First-principles data

8H-SiC in P63mc, +1.6% uniaxial strain along [1-100]
functional: DFT-LDA
directional harmonic mean hole mass ⟨1/m_h*⟩⁻¹: 0.580 m0
experiment: unstrained SiC (alpha, wurtzite, P63mc): hole mass = 1 m_e (300 K)

WSeTe in P-6m2
functional: PBE+D3(BJ)
directional harmonic mean hole mass ⟨1/m_h*⟩⁻¹: 0.580 m0

Sn4S5Se3 in R3m
functional: GLLB-SC
directional harmonic mean hole mass ⟨1/m_h*⟩⁻¹: 0.758 m0

vacancy-ordered double perovskite cesium hexachlorostannate
functional: DFT-LDA
remark: doubtful
directional harmonic mean hole mass ⟨1/m_h*⟩⁻¹: 1.315 m0

In2Al3As5 in C2, (001) biaxial strain, ε = -2%
functional: GGA-PBE
directional harmonic mean hole mass ⟨1/m_h*⟩⁻¹: 0.160 m0
elastic strain energy: 7.136 meV/atom
mean biaxial stress (tension positive): -2.264 GPa

HfSi2N4 in R3m, same cell size and shape as GeSi2N4
functional: DFT-LDA
directional harmonic mean hole mass ⟨1/m_h*⟩⁻¹: 0.940 m0

ZnAg6Cl8 in Fm-3m
functional: GGA-PBEsol
directional harmonic mean hole mass ⟨1/m_h*⟩⁻¹: 0.656 m0

CdSc2Te4 in I-4, -1.5% uniaxial strain parallel to [001]
functional: r²SCAN
directional harmonic mean hole mass ⟨1/m_h*⟩⁻¹: 2.447 m0
elastic strain energy: 0.362 meV/atom
uniaxial tensile stress (negative in compression): -0.181 GPa

GaAlP2 in P3m1, -1.5% uniaxial strain parallel to [11-20]
functional: PBE+D3
directional harmonic mean hole mass ⟨1/m_h*⟩⁻¹: 0.316 m0
elastic strain energy: 1.917 meV/atom
uniaxial tensile stress (negative in compression): -1.979 GPa

GeTi2O6 in C222
functional: r²SCAN
remark: doubtful
directional harmonic mean hole mass ⟨1/m_h*⟩⁻¹: 2.337 m0

spinel zinc indate in Fd-3m, +2% strain along [110], no Poisson relaxation
functional: GGA-PBEsol
remark: doubtful
directional harmonic mean hole mass ⟨1/m_h*⟩⁻¹: 1.562 m0

Al3As2Sb in Imm2
functional: DFT-LDA
remark: doubtful
directional harmonic mean hole mass ⟨1/m_h*⟩⁻¹: 0.198 m0